formula, symmetry, case, theory, remark, substitution energy [eV]
L12 Ni3Fe, "Pm-3m, cubic", "beryllium at the iron position, 1 in 8", AM05, doubtful: it includes the strain energy of another functional's geometry, -0.50
NbN (niobium(III) nitride), "P-62m, hexagonal", "tantalum at the niobium position (3-fold site), 1 in 18", HSE06, -, -0.02
TaCoSi, "Pnma, orthorhombic", "germanium at the silicon position, 1 in 8", HSE06, -, 0.92
Pt3CuAl8, "C2/m, monoclinic", "lead at the platinum position (site 2 of 2), 1 in 9", vdW-DF, doubtful: it includes the strain energy of another functional's geometry, 3.42
Ni5Al3, "Cmmm, orthorhombic", "platinum at the nickel position (next to 6 Al and 7 Ni), 1 in 20", PBEsol, -, -0.57
Sc2ZnAl2, "P4/mbm, tetragonal", "gallium at the aluminum position, 1 in 16", HSE06, -, -0.38
PtIn2, Fm-3m, "Hg substituting for In, 1 in 16", r2SCAN, -, 0.82
In7GaP6Sb2, Cm, "Hg substituting for In (site 4 of 5), 1 in 14", r2SCAN+D3(BJ), -, 1.42
ordered In0.25Ga0.75, "P4mm, tetragonal", "cadmium at the indium position, 1 in 8", vdW-DF-cx, doubtful: it includes the strain energy of another functional's geometry, 0.05
Sr3Sn2O7, "Cmcm, orthorhombic", "copper at the tin position, 1 in 4", r2SCAN, doubtful: the cell's symmetry or starting geometry may have kept it from a lower structure, 5.45
Ni2ZrGe2, "I4/mmm, tetragonal", "aluminum at the germanium position, 1 in 10", r2SCAN+rVV10+SOC, doubtful: it includes the strain energy of another functional's geometry, 0.20
B2 ruthenium monoaluminide, "Pm-3m, cubic", "niobium at the aluminum position, 1 in 16", PBEsol, -, -0.17
ordered Mg1.5Zn0.5SiO4, "P-3m1, trigonal", "germanium at the silicon position, 1 in 6", PBEsol+D3, doubtful: it includes the strain energy of another functional's geometry, 3.53
VPt3Te8, P-3m1, "Hf substituting for Pt (site 2 of 2), 1 in 9", rVV10, -, -0.23
Ba3Sn2O7, "I4/mmm, tetragonal", "bismuth at the tin position, 1 in 4", MACE-MPA-0 (machine-learned potential), -, 2.13
NaAlSi, "P4/nmm, tetragonal", "zinc at the silicon position, 1 in 8", MACE-MPA-0 (machine-learned potential), -, 0.46
In2Ga4As3Sb3, P31m, "Pb substituting for In, 1 in 6", LDA, doubtful: it includes the strain energy of another functional's geometry, 1.00
Fe2P2O7 (iron(II) diphosphate), "C2/m, monoclinic", "silicon at the phosphorus position, 1 in 6", optB86b-vdW, doubtful: it includes the strain energy of another functional's geometry, -1.96
YPtSn, "P31m, trigonal", "tantalum at the yttrium position, 1 in 9", HSE06, -, 2.72
Cu3Nb2O8, "P-1, triclinic", "molybdenum at the niobium position, 1 in 4", PBEsol, not the ground state, 1.73
Ba2SrSeO6, Fm-3m, "As substituting for O, 1 in 24", r2SCAN+D3(BJ), doubtful: it includes the strain energy of another functional's geometry, 7.31
Cu2Sb-type manganese aluminum germanide, -, "iron at the aluminum position, 1 in 8", r2SCAN, -, 0.86
CaIrO4, "P21/c, monoclinic", "osmium at the iridium position, 1 in 4", PET-OMat-S (machine-learned potential), -, -1.70
Cu2CdGeS3Te, Cm, "As substituting for S (site 1 of 2), 1 in 12", WC, doubtful: it includes the strain energy of another functional's geometry, 1.30
Mg2LaAg, "F-43m, cubic", "yttrium at the lanthanum position, 1 in 8", PET-OMat-S (machine-learned potential), -, 0.07
KH2CoPO5, "Pmn21, orthorhombic", "arsenic at the phosphorus position, 1 in 4", HSE06, -, 4.04
TaIrNiZn, "I-4m2, tetragonal", "copper at the iridium position, 1 in 8", PBEsol, -, 1.60
wurtz-stannite Ag2CdSiS4, -, "chlorine at the sulfur position (site 1 of 3), 1 in 16", vdW-DF-C09, doubtful: it includes the strain energy of another functional's geometry, 1.28
CsCl-type RhIn, -, "ruthenium at the indium position, 1 in 16", PBEsol, -, 2.37
CaGa2As2, "P63/mmc, hexagonal", "indium at the gallium position, 1 in 28", r2SCAN, -, 0.14
GeGa2O4, "Ama2, orthorhombic", "cadmium at the gallium position, 1 in 12", PET-OMat-S (machine-learned potential), -, 2.15
stannite Cu2HgGeS4, "I-42m, tetragonal", "cadmium at the copper position, 1 in 8", N12, doubtful: it includes the strain energy of another functional's geometry, 0.52